According to DFT-PBEsol, indium-site mercury (site 3 of 3) in Ga1 In6 N8 Y1 (P-42m, No. 111) (on 1 of 12 sublattice sites) has a total spin moment per cell of 1 μB and a largest on-site spin moment of 0.149 μB.

According to BLYP, a neutral vacant barium site in Ba2 H6 Ru1 (Fm-3m, No. 225) (cell size N_atoms = 36) has a total spin moment per cell of 2 μB.

At the DFT-PBEsol level, cesium-site strontium in Cs2 F6 Pt1 (P-3m1, No. 164) (x_Sr = 16.7%) shows a total spin moment per cell of 0.999 μB and a largest on-site spin moment of 0.205 μB.

At the mBEEF level, neutral hydrogen at an interstitial site in α-K3NiO2 (cell size N_atoms = 24) shows a total spin moment per cell of 5 μB and a largest on-site spin moment of 1.348 μB.

At the r²SCAN+rVV10 level, a neutral vacant oxygen site (next to 2 Nb) in Ba3 Mn1 Nb2 O9 (P-3m1, No. 164) (cell size N_atoms = 30) shows a total spin moment per cell of 10 μB and a largest on-site spin moment of 4.236 μB.

At the r²SCAN+rVV10 level, a neutral O interstitial in Sr4TiCoO8 (Cmmm) (28-atom cell) (remark: doubtful) shows a total spin moment per cell of 2 μB.

According to r²SCANh, sulfur-site antimony (next to 6 Sr) in Pb1 S5 Sr4 (I4/mmm, No. 139) (on 1 of 25 sublattice sites) has a total spin moment per cell of 1 μB and a largest on-site spin moment of 0.527 μB.

According to vdW-DF2, a neutral vacant hafnium site in Hf3 S5 Te1 (P31m, No. 157) (cell size N_atoms = 54) (remark: doubtful: the moment doesn't fit the electron count, so bands are partly filled on this k-mesh) has a total spin moment per cell of 0.858 μB and a largest on-site spin moment of 0.355 μB.

At the HSE06+D3(BJ) level, sulfur-site bismuth (next to 3 Sn) in S4 Se4 Sn3 V1 (P2/m, No. 10) (on 1 of 8 sublattice sites) shows a total spin moment per cell of 2.889 μB and a largest on-site spin moment of 1.765 μB.

According to DFT (LDA), calcium-site sodium in Ca1 O3 Pd1 (P6322, No. 182) (on 1 of 6 sublattice sites) (remark: doubtful) has a total spin moment per cell of 0.001 μB and a largest on-site spin moment of 0.000 μB.

According to mTASK, a neutral Sb vacancy in Rb2CaMgSb2 (P-4m2) (24-atom cell) (remark: doubtful) has a total spin moment per cell of 1 μB.

At the DFT-r2SCAN level, a neutral Tl-on-I antisite (site 1 of 2) in K2ScTlI6 (R3) (30-atom cell) shows a total spin moment per cell of 0.000 μB and a largest on-site spin moment of 0.237 μB.